DFT-HSE06 predicts that Bi2Ge3Se6 in Cm has a calculated least direct gap of 0.71 eV. vdW-DF-cx predicts that HfNb2S9 in P21/m, no. 11 has a net magnetic moment of 0.00 μB per atom. phonons at Γ and the response to a field (r²SCAN+rVV10) gives KGeSb in R-3m, no. 166 a static permittivity, as AMSET was given it of 11.6 and a polar phonon's effective energy of 17 meV. HSE06+D3 gives PbBi2Te4 in R-3m, no. 166 a volume of 32.5 Å³ per atom. DFT-r2SCAN predicts that Ga2AlP3 in P63mc, no. 186 has a density of 3.52 g/cm³, an energy above competing phases of 4 meV/atom and a cohesive energy of 3.83 eV/atom. DFT-r2SCAN gives Hf4NiPt3 in Pmm2 a formation energy of -1.03 eV per atom. DFT-r2SCAN gives LaRu3IrSb12 in R-3, no. 148 a density of 8.54 g/cm³, an energy above competing phases of -17 meV/atom and a cohesive energy of 4.02 eV/atom. r²SCAN+rVV10 predicts that NaGa(CN2)2 in Pnma has a shear modulus of 23 GPa and a Young's modulus of 59 GPa. When ScBO3 (R-3c) is measured, the linear thermal expansion coefficient is 1.24 10⁻⁶/K (calcite type, in the basal plane, 298 K). fully quasi-harmonic phonons in HSE06 (with r²SCAN's k-mesh correction) gives calcite-type scandium borate in R-3c, no. 167 a mean linear thermal expansion at 300 K in the full quasi-harmonic approximation by HSE06 of 5.2 10⁻⁶/K. vdW-DF-cx predicts that GeSeS in Pnna, no. 52 has an exfoliation energy of 20.6 meV/Å². a thermal average over PBEsol's bands (fitted to HSE06's) gives Cs4Rb4Au7Br in P-43m, no. 215 (carriers: holes) a holes' conductivity mass on HSE06's bands of 0.268 mₑ. DFT-r2SCAN predicts that BiSn2O6 in P42/mnm, no. 136 has a root-mean-square Fermi velocity of 3.21 10⁵ m/s, a plasma frequency along a of 2.54 eV, a plasma frequency along b of 2.54 eV and a plasma frequency along c of 1.12 eV.